Computed values

Within rSCAN, Al4PAs2Sb (No. 25) (under uniaxial strain of +0.8% in the [100] direction) is found to have a strain energy of 0.522 meV atom⁻¹ and a σ (uniaxial, tension positive) of 0.889 GPa.
PdPt3Se3Te (No. 6) was studied in DFT (PBEsol), where its lowest q = 0 optical phonon frequency ν_opt (minus sign if imaginary) equals 20.49 cm^-1.
Within DFT (PBEsol), LiCo6In3Sb3 (No. 187) is found to have a unit-cell parameter a of 5.301 Å, a c of 8.239 Å, a D_calc of 8.863 g/cm3 and an average nearest-neighbor distance of 2.535 Å.
cubic perovskite KNbO3 was studied in BLYP (remark: doubtful), where its hole eff. mass (directional harmonic avg.) equals 1.536 m₀.
Ta3AlC (Pm-3m) was studied in SevenNet-l3i5 (machine-learned potential), where its bulk modulus B equals 246 GPa.
Within DFT (PBE), Hf2Ti5N7 (C2/m) (C2/m order with 43% unlike pairs) is found to have a N(E) within ~0.4 eV of EF of 0.389 states/eV per atom and an energy per atom referenced to the C2/m-ordered phase with 52% unlike pairs of -7.219 meV atom⁻¹.
SnGeSeTe (No. 99) (uniaxial ε_[100] = +3%, ε⊥ = 0) was studied in PBE0 (remark: doubtful: the step to a band edge, which was taken from another method's bands, may not hold here), where its theoretical direct band gap equals 0.826 eV.
Pd6AlBBi (No. 174) (under uniaxial strain of -1.2% in the [0001] direction) was studied in DFT (PBEsol), where its mean atomic volume equals 14.6 Å3/atom.